First-principles data

When triclinic KInAs$_{2}$O$_{7}$ (P$\bar{1}$, no. 2) is calculated with r2SCAN, the splitting of the top two valence bands is 0.01 eV.
We ran r2SCAN on Na2ZnH4 (Pnma) and found that its splitting of the top two valence bands is 0.01 eV.
We ran r2SCAN+rVV10 on AlAsS3 (C2/m) and found that its splitting of the top two valence bands is 0.00 eV.
We ran r2SCAN+rVV10 on triclinic NbOTe$_{4}$Cl$_{4}$ (P$\bar{1}$, no. 2) and found that its splitting of the top two valence bands is 0.00 eV.